Calculated properties

We ran r2SCAN+rVV10 on the ligand transfer F* + SiBr4 → Br* + SiFBr3, which hands Br to a top Hf atom (originally bonded to 6 F) on amorphous HfF4 (a-HfF4) (1.39 nm² surface cell) (remark: one site of one small amorphous model) and found that its bromine-hafnium distance in the transition-state geometry, for the bond that forms is 2.63 Å, its silicon-fluorine distance in the transition-state geometry, for the bond that forms is 1.81 Å, its silicon-bromine distance in the transition-state geometry, for the bond that breaks is 2.64 Å, its fluorine-hafnium distance in the transition-state geometry, for the bond that breaks is 2.11 Å and its minimum possible magnitude of the TS imaginary frequency is 57 cm^-1.